{"formula": "Ba3AsP2", "sg": "P-62m", "case": "carriers: electrons, per-atom: 0.1", "xc": "PBEsol", "SC transition temperature (electron-doped, 0.1 e⁻/atom) [K]": 1.2, "superconducting critical temperature T_c at an electron doping of 0.1 per atom (anisotropic theory) [K]": 2.3, "electron-phonon coupling strength with 0.1 extra electrons per atom": 0.48, "logarithmic average phonon frequency ω_log at a doping of 0.1 electrons per atom [meV]": 11.6}